Computed values

Task: estimate the HSE06 result for substitutional carbon on the oxygen site (C(O)) in magnesia (charge +2, spin 1, about C2v symmetry, nucleus: Mg with 5 O at 2.01 to 2.14 Å and 1 C at 2.29 Å, 2.29 Å from the atom with the most spin, mean of 2 alike) (remark: this charge is never the stable one; the isotropic part lacks core polarization).
Answer: ²⁵Mg isotropic hyperfine coupling constant -5.13 MHz and axial component b of the ²⁵Mg hyperfine tensor (A∥ = A_iso + 2b) -1.03 MHz